Computed values

| Compound | Space group | Theory | Result |
|---|---|---|---|
| Hg3MgS2Se2 | Cmm2 | DFT-r2SCAN | density 6.539 g/cm³; mean distance to the nearest neighbour 2.536 Å; lattice constant a 8.464 Å; lattice constant b 8.492 Å; lattice constant c 5.994 Å; mean distance from the Mg site to its 4 nearest neighbours 2.517 Å |
| In2AlP3 | Cm | DFT-PBEsol | density 4.098 g/cm³; mean distance to the nearest neighbour 2.451 Å; lattice constant a 15.03 Å; lattice constant b 4.051 Å; lattice constant c 9.670 Å; β of the conventional cell 105.7 ° |